First-principles data

formula  symmetry  case  functional  remark  result
Ca3SiO  Imma  chlorine-on-oxygen substitution  r2SCAN with HSE06 band edges  -  ε(0/+) − Ev 0.59 eV; Ec − ε(0/+) 0.00 eV
Gd0.75Er0.25VO4  I41/amd  random alloy  DFT (r2SCAN)  -  average Gd–O nearest-neighbor distance 2.40 Å; average Er–O nearest-neighbor distance 2.35 Å
ThSrRb2S4  P2/m  thorium on the strontium site, under the most favorable growth conditions for the defect  r2SCAN+rVV10 with HSE06 band edges  further charges may be stable  ΔEf(q = +2) with the Fermi energy at the VBM -5.18 eV; ΔEf(q = +1) with the Fermi energy at the VBM -2.63 eV
tetradymite-type Bi2Te2Se  R-3m  selenium on the tellurium site, under the most favorable growth conditions for the defect  r2SCAN+rVV10 with HSE06 band edges  -  ΔEf(q = 0) with the Fermi energy at the VBM 0.01 eV
Ca2Mg5Si8O22F2  C2/m  (010) surface, ending in half a plane of O over Ca, from the bulk band edges  DFT (r2SCAN)  -  ionization potential 7.77 eV
PrCo2P2  I4/mmm  (001) surface, ending in half a plane of Pr over P  DFT (r2SCAN)  -  outward relaxation of surface Pr atoms relative to the slab center -0.35 Å
graphite (carbon)  P6_3/mmc  Sb at infinite dilution  r2SCAN+rVV10  it replaces C  solution energy E_sol (elemental solute reference) 8.42 eV; enthalpy of solution at saturation 8.42 eV; ΔV on adding the solute 12.0 Å³ per solute atom; E_bind of the solute with its most strongly bound neighboring vacancy 8.82 eV
β-gallium sesquioxide  -  diffusion of the Ca(Ga)-V(Ga) complex, q = -4  hybrid DFT (HSE06)  The guest and the vacancy have formal charges of one sign, so they may repel, and be kept together only by the definition; In r2SCAN a form with the empty site further from the guest, or the host further rearranged, lies up to 0.5 eV below the lowest compact form; The r2SCAN search in 90 sites also met a path whose top is at only about 1.8 eV  ΔEm ([0 1 0] direction) 2.16 eV; highest solute-jump saddle-point energy Esp 1.60 eV
AlTlSiO4  Pnma  oxygen interstitial  r2SCAN with HSE06 band edges  -  zero-phonon line energy E_ZPL for capture of a hole by the defect with charge -1 2.44 eV; Franck-Condon shift dFC for capture of a hole by a center of charge -1 1.83 eV; mean energy of the phonons coupled to hole capture by a centre of charge -1 24 meV; lower limit on the Huang–Rhys factor for hole capture by a center of charge -1 77.2; classical NMP hole-capture barrier (initial charge state -1) 0.05 eV
HfZrO4 (hafnium zirconate)  Pc  gallium–yttrium defect pair (Ga(Hf)–Y(Zr)), ordered alloy  hybrid DFT (HSE06)  Ga_Hf–Y_Zr(-4) can rearrange into a lower defect; some electrons of Ga_Hf–Y_Zr(-4) may be the host's own; the host may rearrange around Ga_Hf–Y_Zr(-4)  ε(4-/2-) − Ev 5.46 eV; Ec − ε(4-/2-) 0.12 eV
zincblende zinc monosulfide  -  aluminum–aluminum defect pair (Al(Zn)–Al(Zn))  hybrid DFT (HSE06)  -  binding energy of the complex (EF at the VBM, > 0 is attractive) -0.48 eV; binding energy of the complex (EF at midgap, > 0 is attractive) -0.48 eV; binding energy of the complex (EF at the CBM, > 0 is attractive) 0.24 eV; binding energy of the complex (neutral pair from neutral constituents, > 0 is attractive) 0.24 eV
Ga4V2Hf  I4/mmm  (101) face, top layer 2 Ga, then V  DFT (r2SCAN)  -  vacuum work function 4.61 eV
double perovskite NbInSr2O6  P2_1/c  dysprosium-on-strontium substitution, under the most favorable growth conditions for the defect  r2SCAN with HSE06 band edges  further charges may be stable  ΔEf(q = +1) with the Fermi energy at the VBM -2.81 eV; ΔEf(q = 0) with the Fermi energy at the VBM 1.51 eV; ΔEf(q = -1) with the Fermi energy at the VBM 6.86 eV; ΔEf(q = -3) with the Fermi energy at the VBM 16.95 eV
Ta2Ti2C3  C2/m  (201) face, top layer Ti, then C  DFT (r2SCAN)  -  surface energy 2.42 J/m²
Y3ScCu4  P4/mmm  neutral Y vacancy, site 2g at 0 0 0.26, Y-rich  DFT (r2SCAN)  -  E_f 1.92 eV
triclinic disilver dimolybdate  -  silver interstitial, assuming phase equilibrium with the bulk decomposition products  r2SCAN with HSE06 band edges  further charges may be stable  ΔEf(q = +1) with the Fermi energy at the VBM -0.77 eV; ΔEf(q = 0) with the Fermi energy at the VBM 1.83 eV
BaIrF6  R-3  (14-50) surface, ending in F (out of BaIrF2) over half a plane of F, half a plane of F, BaIrF (out of BaIrF2) and 2 F  DFT (r2SCAN)  -  surface energy 0.32 J/m²
NiCaBa  C2/m  -  r2SCAN+rVV10  -  nearest-neighbour Ni–Ni distance 2.33 Å; dNN(Ca–Ni) 2.86 Å; dNN(Ba–Ni) 3.11 Å
Zr3GeN  Cmcm  (100) face, top layer Zr3GeN, then Zr3GeN  DFT (r2SCAN)  -  vacuum work function 3.23 eV
Ti0.975Ce0.025O2  Pbca  random alloy  hybrid DFT (HSE06)  -  theoretical VBM–CBM gap 3.88 eV
PdSeO3 (palladium(II) selenite)  P2_1/m  -  r2SCAN+rVV10 with HSE06 band edges  -  p-type doping limit above the VBM -0.29 eV; n-type pinning energy below the conduction band minimum 0.54 eV
Li3As  P63/mmc  (0001) surface, ending in Li over LiAs, from the bulk band edges  hybrid DFT (HSE06)  -  ionization potential 3.27 eV
Al4Cr3  I4/mmm  (001) face, top layer Al, then Cr and Cr  DFT (r2SCAN)  -  vacuum work function 3.28 eV
InZn2PN4  Pmn2_1  (010) face, top layer Zn2N2, then N  DFT (r2SCAN)  -  surface energy 1.22 J/m²